r2SCAN+rVV10 predicts that Cu$_{3}$NbTe$_{3}$S [R3m] has an elastic constant (C11) of 85.7 GPa, an elastic constant (C12) of 27.8 GPa, an elastic constant (C13) of 20.8 GPa, an elastic constant (C33) of 62.8 GPa, an elastic constant (C44) of 25.0 GPa and an elastic constant (C14) of 2.1 GPa.
r2SCAN meta-GGA gives BiSc5Se4 [Immm] an elastic constant (C11) of 136 GPa, an elastic constant (C12) of 26.4 GPa, an elastic constant (C13) of 80.0 GPa, an elastic constant (C22) of 188 GPa, an elastic constant (C23) of 26.2 GPa and an elastic constant (C33) of 139 GPa.
r2SCAN meta-GGA predicts that CuAlZrS4 [Imma] has an elastic constant (C44) of 45.6 GPa, an elastic constant (C55) of 53.3 GPa and an elastic constant (C66) of 26.3 GPa.
r2SCAN meta-GGA gives PdTeO$_{4}$ [Pbcn] an elastic constant (C11) of 217 GPa, an elastic constant (C12) of 142 GPa, an elastic constant (C13) of 130 GPa, an elastic constant (C22) of 257 GPa, an elastic constant (C23) of 108 GPa and an elastic constant (C33) of 243 GPa.
r2SCAN meta-GGA predicts that K$_{3}$(HF)$_{2}$(HSO$_{4}$)(SO$_{4}$) [C2] has an elastic constant (C46) of -0.4 GPa.
r2SCAN meta-GGA predicts that LaNiZnGe$_{2}$ [P4/nmm] has an elastic constant (C11) of 178 GPa, an elastic constant (C12) of 47.9 GPa, an elastic constant (C13) of 73.4 GPa, an elastic constant (C33) of 153 GPa, an elastic constant (C44) of 67.8 GPa and an elastic constant (C66) of 47.0 GPa.
r2SCAN meta-GGA predicts that SrMgCuSi$_{2}$ [I-4m2] has an elastic constant (C11) of 125 GPa, an elastic constant (C12) of 41.3 GPa, an elastic constant (C13) of 37.2 GPa, an elastic constant (C33) of 144 GPa, an elastic constant (C44) of 59.2 GPa and an elastic constant (C66) of 47.5 GPa.
r2SCAN+rVV10 gives La$_{8}$SnSb$_{3}$Te$_{4}$ [R-3m] an elastic constant (C11) of 98.2 GPa, an elastic constant (C12) of 29.9 GPa, an elastic constant (C13) of 44.4 GPa, an elastic constant (C33) of 79.8 GPa, an elastic constant (C44) of 48.8 GPa and an elastic constant (C14) of -21.4 GPa.
r2SCAN+rVV10 predicts that Cs$_{2}$P$_{2}$S$_{6}$ [Immm] has an elastic constant (C44) of 9.3 GPa, an elastic constant (C55) of 5.6 GPa and an elastic constant (C66) of 4.6 GPa.
r2SCAN meta-GGA predicts that Ca$_{4}$Ag$_{2}$ZnGa [R-3m] has an elastic constant (C11) of 78.6 GPa, an elastic constant (C12) of 23.8 GPa, an elastic constant (C13) of 19.0 GPa, an elastic constant (C33) of 82.4 GPa, an elastic constant (C44) of 21.7 GPa and an elastic constant (C14) of -6.5 GPa.
r2SCAN meta-GGA predicts that CsCl-type LaCd [Pm-3m] has an elastic constant (C11) of 58.6 GPa, an elastic constant (C12) of 40.8 GPa and an elastic constant (C44) of 29.7 GPa.
r2SCAN+rVV10 gives Ba6Pd2Cu [C2/m] an elastic constant (C46) of 1.4 GPa.
r2SCAN meta-GGA gives ScMg$_{3}$Cu$_{4}$ [P4/mmm] an elastic constant (C11) of 155 GPa, an elastic constant (C12) of 21.2 GPa, an elastic constant (C13) of 63.8 GPa, an elastic constant (C33) of 112 GPa, an elastic constant (C44) of 61.6 GPa and an elastic constant (C66) of 25.5 GPa.
r2SCAN meta-GGA predicts that V2W2Mo5 [P-1] has an elastic constant (C24) of -0.4 GPa, an elastic constant (C25) of -21.8 GPa, an elastic constant (C26) of 14.4 GPa, an elastic constant (C34) of -1.3 GPa, an elastic constant (C35) of 22.8 GPa and an elastic constant (C36) of -14.6 GPa.
r2SCAN+U predicts that Ca$_{2}$NbVO$_{6}$ [P-1] has an elastic constant (C24) of 15.0 GPa, an elastic constant (C25) of -9.0 GPa, an elastic constant (C26) of 1.6 GPa, an elastic constant (C34) of 8.4 GPa, an elastic constant (C35) of -4.8 GPa and an elastic constant (C36) of -16.4 GPa.
r2SCAN meta-GGA gives La$_{4}$Ag$_{3}$Zn [Pmm2] an elastic constant (C11) of 54.0 GPa, an elastic constant (C12) of 36.1 GPa, an elastic constant (C13) of 44.0 GPa, an elastic constant (C22) of 70.4 GPa, an elastic constant (C23) of 47.2 GPa and an elastic constant (C33) of 65.7 GPa.